an isolated pair of neutral He and Te atoms, lowest electronic state found, the interaction energy over the bare nuclei's repulsion
functional: scalar-relativistic r²SCAN
remark: not checked against measurements
screening function χ at an internuclear separation of 1.4 Å: 0.00400
screening function χ at an internuclear separation of 1.5 Å: 0.00314
screening function χ at an internuclear separation of 1.6 Å: 0.00261
screening function χ at an internuclear separation of 1.8 Å: 0.00215
screening function χ at an internuclear separation of 2 Å: 0.00157
screening function χ at an internuclear separation of 2.2 Å: 0.000943

H⁻/InH₃(py) DEA channel (gas phase, InH₂(py) as the neutral fragment), py: pyridine
functional: ωB97M-V//ωB97X-D3(BJ)
remark: not checked against measurements
thermochemical threshold E_th(0 K): 2.41 eV

YCl₂(PH₃)⁺ formation from gaseous YCl₃(PH₃)⁺ by neutral loss of Cl
functional: ωB97M-V//ωB97X-D3(BJ)
remark: not checked against measurements
energy change on dissociation at 0 K: 1.55 eV

an isolated pair of neutral Mg and Ta atoms, lowest electronic state found, relative to the separate atoms
functional: scalar-relativistic CCSD(T)
remark: not checked against measurements; lacks spin-orbit coupling, which matters here; less sure, as one determinant describes the pair poorly
interaction energy at a separation of 2.2 Å: 1.329 eV